1. SnInScTe₄, atomically thin sheet: PET-MAD-S 1.6 (machine-learned potential) formation energy -0.70 eV/atom
2. C₅H₈BrIN₂OSe (P1̄): r²SCAN+D3(BJ) formation energy -0.31 eV/atom
3. LuPd₅Al₄ (P4/mmm): PBEsol formation energy -0.89 eV/atom
4. BaSb₂O₆ (barium antimonate) (C2/c): N12 (remark: doubtful: it includes the strain energy of another functional's geometry) formation energy -1.92 eV/atom
5. Mg3La3Pt2Ag (P-62m): HSE06 (remark: doubtful: it includes the strain energy of another functional's geometry) formation energy -0.78 eV/atom
6. TaWAs₂ (Imm2): r²SCAN formation energy -0.27 eV/atom
7. NaMgYI6 (P312): AM05 (remark: doubtful: it includes the strain energy of another functional's geometry) formation energy -1.46 eV/atom
8. PoCl₂ (P4/mmm), starting from the P4/mmm structure: PBEsol formation energy -0.33 eV/atom
9. Ru₂NiSi₂ (I4mm): RPA@r²SCAN formation energy -0.38 eV/atom
10. Hf₃GaN₂ (Immm): vdW-DF-cx formation energy -1.27 eV/atom
11. W₂Pt₂AgAu (Imma): LDA (remark: doubtful: it includes the strain energy of another functional's geometry) formation energy -0.13 eV/atom
12. Pb₃ZnSe₃Te (Pm): r²SCAN+rVV10+SOC (remark: doubtful: it includes the strain energy of another functional's geometry) formation energy -0.40 eV/atom